amorphous GeTeO$_{x}$ (Ge:Te = 46:54) by r2SCAN+rVV10 (remark: a learned potential made the glass) -> electronic dielectric constant 3.81, static dielectric constant 13.7
amorphous Zn$_{0.56}$In$_{0.24}$Si$_{0.2}$O$_{x}$ by r2SCAN+rVV10 (remark: a learned potential made the glass) -> electronic dielectric constant 3.66, static dielectric constant 12.7
amorphous Zn38Sn37In25 oxide by r2SCAN+rVV10 (remark: a learned potential made the glass) -> electronic dielectric constant 4.34, static dielectric constant 16.1
amorphous tin germanium oxide (Ge/(Sn+Ge) = 0.2) by r2SCAN+rVV10 (remark: a learned potential made the glass) -> electronic dielectric constant 4.17, static dielectric constant 14.8
amorphous indium gallium tin oxide (Ga/(In+Ga+Sn) = 0.36, Sn/(In+Ga+Sn) = 0.16) by r2SCAN+rVV10 (remark: a learned potential made the glass) -> electronic dielectric constant 4.13, static dielectric constant 14.5
amorphous Si$_{0.58}$Al$_{0.32}$P$_{0.1}$O$_{x}$ by r2SCAN+rVV10 (remark: a learned potential made the glass) -> electronic dielectric constant 2.31, static dielectric constant 4.72
amorphous Se$_{0.67}$Ge$_{0.33}$ by r2SCAN+rVV10 (remark: a learned potential made the glass) -> electronic dielectric constant 6.32, static dielectric constant 8.75
amorphous Zn80Ga20 oxide by r2SCAN+rVV10 (remark: a learned potential made the glass) -> electronic dielectric constant 4.05, static dielectric constant 12.1
amorphous Ge$_{0.4}$Te$_{0.37}$Se$_{0.23}$ by r2SCAN+rVV10 (remark: a learned potential made the glass) -> electronic dielectric constant 14.1, static dielectric constant 27.3
amorphous zinc indium oxide (In/(Zn+In) = 0.37) by r2SCAN+rVV10 (remark: a learned potential made the glass) -> electronic dielectric constant 4.51, static dielectric constant 14.0
amorphous Si61Ga39 oxide by r2SCAN+rVV10 (remark: a learned potential made the glass; the cells have voids) -> electronic dielectric constant 2.45, static dielectric constant 5.62
amorphous Ga$_{0.29}$Se$_{0.29}$S$_{0.24}$Sb$_{0.18}$ by r2SCAN+rVV10 (remark: a learned potential made the glass) -> electronic dielectric constant 9.21, static dielectric constant 17.6
amorphous Si26Ge5Se56S13 by r2SCAN+rVV10 (remark: a learned potential made the glass) -> electronic dielectric constant 4.75, static dielectric constant 6.18
amorphous Al$_{0.86}$Ti$_{0.14}$O$_{x}$ by r2SCAN+rVV10 (remark: a learned potential made the glass) -> electronic dielectric constant 3.18, static dielectric constant 10.5
amorphous In32Zn30Zr23Hf15 oxide by r2SCAN+rVV10 (remark: a learned potential made the glass) -> electronic dielectric constant 4.42, static dielectric constant 19.1
amorphous silicon boron oxynitride (Si$_{0.81}$B$_{0.19}$O$_{1.739}$N$_{0.111}$) by r2SCAN+rVV10 (remark: a learned potential made the glass) -> electronic dielectric constant 2.20, static dielectric constant 3.84
amorphous Si$_{0.6}$P$_{0.3}$Al$_{0.1}$O$_{x}$ by r2SCAN+rVV10 (remark: a learned potential made the glass) -> electronic dielectric constant 2.19, static dielectric constant 4.20
amorphous silicon oxynitride (SiO$_{0.8}$N$_{0.8}$) by r2SCAN+rVV10 (remark: a learned potential made the glass) -> electronic dielectric constant 3.04, static dielectric constant 5.84
amorphous Si$_{0.77}$Zn$_{0.23}$O$_{x}$ by r2SCAN+rVV10 (remark: a learned potential made the glass; the cells have voids) -> electronic dielectric constant 2.31, static dielectric constant 5.28
amorphous Ta$_{0.34}$Zr$_{0.3}$Y$_{0.2}$Sc$_{0.16}$O$_{x}$ by r2SCAN+rVV10 (remark: a learned potential made the glass) -> electronic dielectric constant 4.39, static dielectric constant 19.6
amorphous Ti$_{0.62}$Nb$_{0.24}$La$_{0.14}$O$_{x}$ by r2SCAN+rVV10 (remark: a learned potential made the glass) -> electronic dielectric constant 5.20, static dielectric constant 30.1
amorphous As31Ge28Se25Te16 by r2SCAN+rVV10 (remark: a learned potential made the glass) -> electronic dielectric constant 11.3, static dielectric constant 16.3
amorphous Si87Mg13 oxynitride with 58% N by r2SCAN+rVV10 (remark: a learned potential made the glass) -> electronic dielectric constant 3.28, static dielectric constant 7.12
amorphous hafnium silicon aluminum oxynitride (Hf$_{0.54}$Si$_{0.25}$Al$_{0.21}$O$_{1.153}$N$_{0.494}$) by r2SCAN+rVV10 (remark: a learned potential made the glass) -> electronic dielectric constant 4.34, static dielectric constant 16.3
amorphous Si68Mg32 oxynitride with 40% N by r2SCAN+rVV10 (remark: a learned potential made the glass) -> electronic dielectric constant 3.07, static dielectric constant 7.90
amorphous Sn$_{0.67}$Si$_{0.25}$W$_{0.08}$O$_{x}$ by r2SCAN+rVV10 (remark: a learned potential made the glass) -> electronic dielectric constant 3.73, static dielectric constant 12.3
amorphous Al$_{0.52}$P$_{0.27}$B$_{0.21}$O$_{x}$ by r2SCAN+rVV10 (remark: a learned potential made the glass) -> electronic dielectric constant 2.33, static dielectric constant 5.10
amorphous Zn62In17Ge15Ga6 oxide by r2SCAN+rVV10 (remark: a learned potential made the glass) -> electronic dielectric constant 4.03, static dielectric constant 13.0
amorphous lanthanum silicon aluminum oxynitride (La$_{0.36}$Si$_{0.34}$Al$_{0.3}$O$_{1.32}$N$_{0.233}$) by r2SCAN+rVV10 (remark: a learned potential made the glass) -> electronic dielectric constant 3.36, static dielectric constant 14.1
amorphous La75Mg25 oxynitride with 13% N by r2SCAN+rVV10 (remark: a learned potential made the glass) -> electronic dielectric constant 4.51, static dielectric constant 26.2
amorphous tin gallium indium oxide (Ga/(Sn+Ga+In) = 0.36, In/(Sn+Ga+In) = 0.21) by r2SCAN+rVV10 (remark: a learned potential made the glass) -> electronic dielectric constant 4.11, static dielectric constant 14.3
amorphous Ga$_{0.32}$In$_{0.24}$Sn$_{0.24}$Zn$_{0.2}$O$_{x}$ by r2SCAN+rVV10 (remark: a learned potential made the glass) -> electronic dielectric constant 4.12, static dielectric constant 14.3